optB88-vdW run on Ga₅AlP₄As₂ (Cm, no. 8) finished: conduction-band effective mass = 0.12 m0
rVV10 run on RhTeBr (C2/m, no. 12), ultrathin sheet, layer count 3 finished: conduction-band effective mass = 0.35 m0
r2SCAN+rVV10 run on Pb4CdSTe4 (R-3m) finished: conduction-band effective mass = 0.19 m0
r2SCAN+D3(BJ) run on SrH₂S₂ (P-3m1, no. 164) finished: conduction-band effective mass = 0.62 m0
TASK run on Ca2MgWN4 (Pmn21) finished: conduction-band effective mass = 1.72 m0
r²SCAN run on Ba₂ScBiO₂Te₃ (Cm, no. 8) finished: conduction-band effective mass = 0.82 m0
HSE06 run on Li₃YAs₂ (P-3m1, no. 164) finished: conduction-band effective mass = 0.32 m0
r²SCAN run on In₃AlGa₂P₆ (Cm, no. 8) (remark: doubtful) finished: conduction-band effective mass = 0.14 m0